{"compound": "m-zirconia", "system": "strontium at the zirconium position (Sr_Zr), charge -1, spin 1/2, about C1 symmetry, nucleus: Sr with 7 O at 2.29 to 2.49 Å, part of the defect, 2.38 Å from the atom with the most spin", "method": "r2SCAN on HSE06 geometries", "remark": "this charge is never the stable one; the isotropic part lacks core polarization", "isotropic ⁸⁷Sr hyperfine coupling a [MHz]": -21.8, "axial ⁸⁷Sr hyperfine coupling b (A∥ = a + 2b) [MHz]": -5.51}
{"compound": "o-hafnium oxide", "space_group": "Pca2_1", "system": "strontium at the hafnium position paired with strontium at the hafnium position (Sr_Hf–Sr_Hf), charge 0, spin 1, about C1 symmetry, nucleus: Sr with 8 O at 2.31 to 3.09 Å, part of the defect, 3.35 Å from the atom with the most spin", "method": "DD-PBE0 on HSE06 geometries", "remark": "the electron may be partly the host's own; the isotropic part lacks core polarization", "isotropic ⁸⁷Sr hyperfine coupling a [MHz]": 0.04, "axial ⁸⁷Sr hyperfine coupling b (A∥ = a + 2b) [MHz]": -0.03}
{"compound": "ordered Hf0.5Zr0.5O2", "space_group": "Pc", "system": "strontium at the hafnium position paired with lanthanum at the zirconium position (Sr_Hf–La_Zr), polar orthorhombic phase, Hf and Zr in alternate (001) planes, charge 0, spin 1/2, about C1 symmetry, nucleus: Sr with 8 O at 2.31 to 3.11 Å, part of the defect, 5.73 Å from the atom with the most spin", "method": "DD-PBE0 on HSE06 geometries", "remark": "the defect's images may have set the spin's place; the isotropic part lacks core polarization", "isotropic ⁸⁷Sr hyperfine coupling a [MHz]": 0.03, "axial ⁸⁷Sr hyperfine coupling b (A∥ = a + 2b) [MHz]": -0.03}